{"compound": "K2S(111)/BaS(100) junction", "method": "r2SCAN+rVV10", "work of separation [J/m2]": 0.383, "minimum interfacial distance [Å]": 3.05, "interface dipole [eV]": -1.11}
{"compound": "Ru(10-11)/Ta2N(10-10) junction, lattice match 3", "method": "r2SCAN+rVV10", "work of separation [J/m2]": 4.87, "minimum interfacial distance [Å]": 2.25, "contact potential difference Φ(Ru) − Φ(Ta2N) [eV]": 0.795}
{"compound": "RbBr(100)/ZnAl2S4(100) junction", "method": "r2SCAN+rVV10", "work of separation [J/m2]": 0.285, "minimum interfacial distance [Å]": 2.71, "interface dipole [eV]": -1.42}
{"compound": "P63/mmc RhTe(10-10) on Pmc21 AlGaN2(100) [wurtzite (11-20)]", "method": "r2SCAN+rVV10", "remark": "this method failed a lab check: work of separation", "work of separation [J/m2]": 0.809}
{"compound": "TiN(100)/SrSnO3(010) junction", "method": "r2SCAN+rVV10", "remark": "this method failed a lab check: work of separation", "work of separation [J/m2]": 2.37}
{"compound": "hexagonal BN(0001)/CaMg2As2(0001) junction", "method": "r2SCAN+rVV10", "work of separation [J/m2]": 0.356, "minimum interfacial distance [Å]": 2.88, "interface dipole [eV]": -0.893}
{"compound": "MgCl2(0001)/B6As(10-11) junction, lattice match 3", "method": "r2SCAN+rVV10", "work of separation [J/m2]": 0.179, "minimum interfacial distance [Å]": 3.57, "interface dipole [eV]": -0.137}
{"compound": "ScS(100)/A15 W(100) junction", "method": "r2SCAN+rVV10", "work of separation [J/m2]": 3.14, "minimum interfacial distance [Å]": 2.49, "contact potential difference Φ(ScS) − Φ(W) [eV]": -2.24}
{"compound": "Cs(100)/CaS(100) junction", "method": "r2SCAN+rVV10", "remark": "this method failed a lab check: work of separation", "work of separation [J/m2]": 0.155}
{"compound": "Cu2ZnGeSe4(001)/zinc-blende BN(100) junction", "method": "r2SCAN+rVV10", "work of separation [J/m2]": 0.654, "minimum interfacial distance [Å]": 1.99, "interface dipole [eV]": -0.0912}
{"compound": "polar orthorhombic hafnia-type ZrO2(100) covered by Mo(110)", "method": "r2SCAN+rVV10", "remark": "this method failed a lab check: a work of adhesion's change between two substrates", "work of separation [J/m2]": 2.21, "metal–substrate work of adhesion W_a (not exceeding 2σ_metal) [J/m2]": 2.21, "Young contact angle θ_Y [deg]": 110}
{"compound": "Co2Si(101)/AlSb(111)A junction, lattice match 3", "method": "r2SCAN+rVV10", "remark": "this method failed a lab check: work of separation", "work of separation [J/m2]": 2.54}
{"compound": "body-centered cubic W(110)/cubic CuI(100) junction", "method": "r2SCAN+rVV10", "remark": "this method failed a lab check: work of separation", "work of separation [J/m2]": 1.84}
{"compound": "CrO2(110)/TiO2(110) [P4_2/mnm] junction, lattice match 2", "method": "r2SCAN+rVV10", "remark": "this method failed a lab check: work of separation", "work of separation [J/m2]": 2.20}
{"compound": "hexagonal MoS2(0001)/cubic LaAlO3(110) junction", "method": "r2SCAN+rVV10", "work of separation [J/m2]": 0.422, "minimum interfacial distance [Å]": 2.86, "interface dipole [eV]": 0.134}
{"compound": "KYS2(10-14)/RbLuS2(10-14) junction", "method": "r2SCAN+rVV10", "work of separation [J/m2]": 1.07, "minimum interfacial distance [Å]": 2.72, "interface dipole [eV]": 0.116}
{"compound": "NdZn(110)/hexagonal GaN(11-20) junction", "method": "r2SCAN+rVV10", "remark": "this method failed a lab check: work of separation", "work of separation [J/m2]": 2.03}
{"compound": "Cu(100)/GdAlO3(100) junction", "method": "r2SCAN+rVV10", "remark": "this method failed a lab check: work of separation", "work of separation [J/m2]": 1.31}
{"compound": "hexagonal Co(10-11)/WC(10-11) junction, lattice match 2", "method": "r2SCAN+rVV10", "work of separation [J/m2]": 4.71, "minimum interfacial distance [Å]": 2.08, "contact potential difference Φ(Co) − Φ(WC) [eV]": 0.591}
{"compound": "Pt2Si(112)/CaO(100) junction, lattice match 2", "method": "r2SCAN+rVV10", "remark": "this method failed a lab check: work of separation", "work of separation [J/m2]": 1.20}
{"compound": "Nb2C(01−11) covered by TiN(001)", "method": "r2SCAN+rVV10", "work of separation [J/m2]": 3.01, "metal–substrate work of adhesion W_a (not exceeding 2σ_metal) [J/m2]": 3.01, "Young contact angle θ_Y [deg]": 46.4, "equilibrium interfacial distance d_0 [Å]": 2.07}
{"compound": "YNiSb(110)/Cu2GeSe3(010) junction", "method": "r2SCAN+rVV10", "work of separation [J/m2]": 1.66, "minimum interfacial distance [Å]": 2.19, "interface dipole [eV]": -1.19}
{"compound": "SnO2(110)/SrTiO3(110) junction", "method": "r2SCAN+rVV10", "work of separation [J/m2]": 1.05, "minimum interfacial distance [Å]": 2.03, "interface dipole [eV]": 1.02}
{"compound": "InGaAs2(100) [zincblende (110)]/CuInSe2(110) junction", "method": "r2SCAN+rVV10", "work of separation [J/m2]": 1.27, "minimum interfacial distance [Å]": 2.35, "interface dipole [eV]": -0.313}